First-principles data

Crystal  Symmetry  Functional  net spin moment [Bohr magnetons per atom]
tetragonal SiS2  I-42d  PBEsol  0.00